Formula, Space group, System, Method, Computed energy gap [eV], experiment
Cu3Au-type NbIr₃, -, -, r²SCAN, 0.00, -
B2 VRu, -, -, HSE12, 0.00, "band gap 0 eV (CsCl type, a metal, no gap)"
cubic barium titanate, Pm-3m, at 12 GPa, B3LYP, 3.70, "BaTiO3 (Pm-3m) at ambient pressure: band gap 3.41 eV (thermal gap from high-temperature equilibrium conductivity (above 600 C), conductivity minimum vs PO2)"
Al₅GaP₅As, P1, -, rev-vdW-DF2, 1.47, -
IrRh₃, Pm-3m, -, HSE06, 0.00, -
cubic GeTiO₃, -, -, QSGW, 3.41, -
MgWS₄, P2/c, -, HSE06, 0.36, -
Al4PAsSb2, Cm, "+3% uniaxial strain along [001], other dimensions held", RS-DDH, 1.41, -